| compound | functional | result |
|---|---|---|
| an adatom of Pt on free-standing monolayer PdSe2 (pentagonal) | rev-vdW-DF2 | preferred charge state when the Fermi level lies at the middle of the band gap 0.00 e |
| Fe on Zr's site in free-standing monolayer 1T-ZrS2 | HSE06 | preferred charge state when the Fermi level lies at the middle of the band gap -1 e; highest accessible stable charge state q 1 e; minimum stable charge state -2 e |
| 1T-SnSe2 (monolayer, free-standing), defect: In adatom | rev-vdW-DF2 | preferred charge state when the Fermi level lies at the middle of the band gap 1 e |
| an adatom of K on free-standing monolayer GaSe | r²SCAN+rVV10 | preferred charge state when the Fermi level lies at the middle of the band gap 1 e |
| C on an outer site of N in free-standing monolayer WSi2N4 | rev-vdW-DF2 | preferred charge state when the Fermi level lies at the middle of the band gap -1 e |